* gaseous IrHF2, name: difluorohydridoiridium: binary-encounter-Bethe (BEB) theory on Hartree-Fock orbitals with an ωB97M-V threshold (remark: not checked against measurements; Hartree-Fock's electronic state may differ from DFT's) total electron-impact ionization cross section Q$_{ion}$(12 eV) 0.0683 Å², total electron-impact ionization cross section Q$_{ion}$(15 eV) 0.403 Å², total electron-impact ionization cross section Q$_{ion}$(20 eV) 1.49 Å², total electron-impact ionization cross section Q$_{ion}$(30 eV) 3.74 Å², total electron-impact ionization cross section Q$_{ion}$(50 eV) 5.90 Å², total electron-impact ionization cross section Q$_{ion}$(70 eV) 6.68 Å²
* gas-phase reaction Ti(vinyl)Cl3 → TiHCl3 + C2H2: ωB97M(2)//ωB97M-V (remark: not checked against measurements; the saddle lies below the separated products) one-step activation enthalpy at 298 K 177.0 kJ mol⁻¹
* zirconium nitride (ZrN) (space group Fm$\bar{3}$m), fluorine trapped by the nitrogen vacancy, F coordinated by 6 Zr: r²SCAN F LVM energy (lowest of 3 modes, fixed host) 28 meV, intermediate ħω of the three localized F modes in a rigid host lattice 28 meV, highest vibrational mode energy ħω of F (host atoms fixed) 28 meV
* 4H-silicon carbide, nearest-neighbor H$_{\mathrm{i}}$–Sc$_{\mathrm{Si}}$ pair, 4H polytype, charge state 0, point group Cs: HSE06 at r2SCAN's lattice d(H–C) at the defect 1.085 Å
* β-silicon nitride, point defect Rh$_{\mathrm{Si}}$, most favourable atomic arrangement for each defect charge: DD-r2SCAN (remark: not checked against measurements) acceptor ionization energy (0/1-) 2.58 eV, pressure coefficient of the (0/-1) charge transition level with respect to the valence band edge 18 meV/GPa, pressure coefficient of the (0/-1) transition level relative to the conduction band, as depth below the CBM -4 meV/GPa
* the reaction AlH(EtCp)* → AlH* + (EtCp)* on Al-terminated RuAl(100): harmonic transition-state theory on rev-vdW-DF2 (remark: this method missed its lab check on barriers; DFT didn't follow the whole path) base-10 logarithm of the forward reaction rate constant in s⁻¹ at 200 °C 8.7, base-10 logarithm of the forward reaction rate constant in s⁻¹ at 300 °C 9.4, base-10 logarithm of the forward reaction rate constant in s⁻¹ at 400 °C 9.8, log10 of the site-normalized backward rate constant in s⁻¹ at unit coverages, 300 °C 8.0
* a-InGaZnO (In:Ga:Zn = 1:1:2), Ga atom (bonded to 5 O at 1.83 to 2.25 Å), non-defective cell, melt-quench realization 3: HSE06 on r2SCAN geometries (remark: such values missed their lab check; a learned potential made the glass) C_Q(⁷¹Ga) 27.2 MHz
* germanium (Ge) (space group Fd$\bar{3}$m), Ge PKA, primary knock-on atom with 4 bonds to Ge, given 51.4 eV of kinetic energy along [-0.04 -0.73 1], 35° from head-on with a bonded neighbor, aimed 0.6 Å wide of the Ge atom 4.0 Å ahead, one 144-atom simulation at 0 K: r2SCAN molecular dynamics distance of the primary knock-on atom (PKA) from its initial position at 669.55 fs 3.48 Å, distance of the primary knock-on atom (PKA) from its initial position at 999.03 fs 4.89 Å, distance of the primary knock-on atom (PKA) from its initial position at 1494.67 fs 4.41 Å
* 2×1 reconstruction of the Si$_{0.5}$Ge$_{0.5}$ (100) surface terminated with one hydrogen per dimerized atom, reaction Ge-H* + Hf(NMe2)4 → Ge-Hf(NMe2)3* + HNMe2 (Hf(NMe2)4 = tetrakis(dimethylamido)hafnium), 1.22 nm² supercell, gas pressure 10 Pa: transition-state theory on r2SCAN+rVV10 (remark: this method missed its lab check on sticking probabilities; one random arrangement of the alloy) E$_a$(from adsorbed state, 250 °C) in the Arrhenius rate law 0.30 eV, log10 A (s⁻¹), reaction from the adsorbed state, 250 °C 12.6, log10 k$_{fwd}$ (k$_{fwd}$ in s⁻¹, adsorbed reactant) at 250 °C 9.7, log10(k$_{rev}$/s⁻¹) at 250 °C 9.9, log10 of the reaction probability at 250 °C -3.5
* silica (SiO$_2$) (space group P3$_1$21), alpha-quartz form, pure shear stress on (11$\bar{2}$0) along [0001], cell otherwise relaxed: HSE06 on r2SCAN geometries (remark: the indices depend on the axes' setting, which may be turned 180° about c from the usual one; on a coarse k-mesh that may miss the band edges) band-gap energy at the highest point of the r2SCAN stress–strain curve 7.51 eV
* m-ZrO$_2$($\bar{1}$11) hydroxylated with 4.5 bridging OH nm⁻², reaction O-H* + MoCl5 → O-MoCl4* + HCl at a full inhibitor layer of butanethiol (bound by BuSH + OH* → C4H9S* + H2O; 3.0 per nm²), 1.33 nm² supercell: optB88-vdW//r2SCAN+rVV10 (remark: not checked against measurements; from a constrained structure, not a true saddle) transition-state energy referenced to the reactants at infinite separation -0.56 eV, transition-state energy relative to the adsorbed state 1.84 eV, shift of the transition-state energy by the inhibitor, inhibited less uninhibited surface, each at its best site 1.32 eV
* reaction Ru(cymene)(chd)* → Ru(cyclo[CH2CHCHCHCHCH])(cymene)* + H* on Ru(0001) precovered with 3.8 NH per nm², 1.59 nm² cell, chd: 1,3-cyclohexadiene, cymene: p-cymene: harmonic transition-state theory on RPBE//rev-vdW-DF2 (remark: may be too fast, as any rise to the separated fragments isn't counted; the reactant is unbound in this method, so this means little) base-10 logarithm of the forward reaction rate constant in s⁻¹ at 200 °C -3.1, base-10 logarithm of the forward reaction rate constant in s⁻¹ at 300 °C -0.3, base-10 logarithm of the forward reaction rate constant in s⁻¹ at 400 °C 1.7
* amorphous Ga-Zn oxide (Ga:Zn = 1:1), Zn atom (neighbours O at 1.90, 1.91, 2.05 and 2.07 Å; nearest metal Ga at 2.81 Å; 2.26 Å from the defect) at an O vacancy (charge +1; the missing O was bonded to 1 Ga and 2 Zn; nearest metals Ga at 1.6 Å, Zn at 1.8 Å, Zn at 2.3 Å, Ga at 3.1 Å and Ga at 3.5 Å): r²SCAN (remark: a learned potential made the glass; this form is never the stable one in HSE06) integrated s spin density within the atom's PAW sphere -0.003 electrons, spin-up minus spin-down p occupancy of the atom's PAW sphere -0.002 electrons, d component of the site-projected spin magnetisation (PAW sphere) 0.009 electrons
* inward diffusion of H at the ferromagnetic Ni(111) surface, 2.1 H atoms per nm², from the lowest-energy adsorption site to the lowest-energy subsurface site at depth ≤ 2.15 Å: BEEF-vdW on rescaled rev-vdW-DF2 geometries energy barrier for the entire pathway, neglecting zero-point vibrational energy 0.75 eV
* NiTaTe$_2$ (space group Pmna), r²SCAN geometry, cell setting with c < b < a: LAK + Boltzmann transport with a constant mean free path (remark: the same calculation in r2SCAN missed its lab check; without dispersion, so weakly bound layers or chains may lie too far apart; so anisotropic that a polycrystal's value can lie far from the mean) initial slope dρ_H/dB of the ordinary Hall resistivity for B ∥ a at 295 K (negative if electron-like) -9.77 ×10⁻¹⁰ m³/C, normal Hall coefficient at 295 K (low field along b, negative for n-type conduction) 11.5 ×10⁻¹⁰ m³/C, low-field ordinary Hall coefficient R$_H$ at 295 K for B ∥ c -16.8 ×10⁻¹⁰ m³/C, ordinary Hall coefficient R$_0$ in the weak-field limit at 295 K, averaged over directions (negative for electron-like carriers) -5.04 ×10⁻¹⁰ m³/C
* an isolated pair of neutral Al and Y atoms, lowest electronic state found, spin-unrestricted: scalar-relativistic r2SCAN expectation value of S² at a separation of 1.8 Å 0.00, expectation value of S² at a separation of 2 Å 2.03, expectation value of S² at a separation of 2.2 Å 2.05, expectation value of S² at a separation of 2.4 Å 2.72